Simulation summary

Task: estimate the OFR2 result for La2NiCu (P4/mmm).
Answer: density of states within about 0.2 eV of the Fermi level 1.015 states/eV per atom and mean Fermi velocity 3.797 10⁵ m/s

Q: What does LDA give for tetragonal V2B (I4/mcm)?
A: The density of states within about 0.2 eV of the Fermi level is 0.625 states/eV per atom.

Q: What does r²SCAN give for orthorhombic Zr2P2Te (Immm)?
A: The density of states within about 0.2 eV of the Fermi level is 0.081 states/eV per atom.

Task: estimate the r²SCAN result for tetragonal Bi2RuNiO6 (P4/mmm).
Answer: density of states within about 0.2 eV of the Fermi level 0.329 states/eV per atom, spin polarisation near the Fermi level -64.31 % and largest spin moment on one atom 1.564 μB

Q: What does HSE06+D3(BJ) give for Ge3SSe3Te2 (P3m1)?
A: The density of states within about 0.2 eV of the Fermi level is 0.341 states/eV per atom.

Q: What does HSE give for C54 TiSi2 (+1.5% shear strain between [100] and [001])?
A: The density of states within about 0.2 eV of the Fermi level is 0.267 states/eV per atom.

Task: estimate the SCAN result for IrRhSi2 (P21/m) (+1% biaxial strain in the (010) plane) (remark: doubtful: the average over energy may be far from the value at the Fermi level itself, and can even change the other way).
Answer: density of states within about 0.2 eV of the Fermi level 0.299 states/eV per atom

Task: estimate the WC result for Cu3Au-type TiPt3 (-2% uniaxial strain along [110]) (remark: doubtful).
Answer: density of states within about 0.2 eV of the Fermi level 0.477 states/eV per atom and mean Fermi velocity 2.422 10⁵ m/s